DFT results

| crystal | space group | case | functional | remark | lowest optical phonon at the zone centre (negative if imaginary) [cm⁻¹] |
|---|---|---|---|---|---|
| Ag₂CO₃ | P2₁/m | -1.5% biaxial strain in the (010) plane | HSE06 | doubtful: it relaxed to a cell whose proportions differ from the given one's by over 8% | 20.77 |
| CaO₄Ra₃ | Cmmm | - | optPBE-vdW | - | -127.4 |
| Ag₄Cl₅Na | I4/mmm | +0.75% uniaxial strain along [001] | PBEsol | - | 21.11 |
| AsF₆Fe | R3̄ | - | r²SCAN | not the ground state | -100.8 |